Calculated properties

1. gaseous CH2BrI⁺, doublet, rearranged, cation of: bromoiodomethane: ωB97X-D3(BJ) Hirshfeld spin on Br 0.35, Hirshfeld spin on I 0.64
2. gaseous CHBrI2⁺, doublet, rearranged, cation of: bromodiiodomethane: ωB97X-D3(BJ) Hirshfeld spin on Br 0.00, Hirshfeld spin population on each I atom 0.49